Task: estimate the r²SCAN-D4//ωB97X-D3(BJ) result for the gas-phase dissociation ZnEtPh → ZnEt + Ph (remark: not checked against measurements).
Answer: bond dissociation energy at 0 K 3.22 eV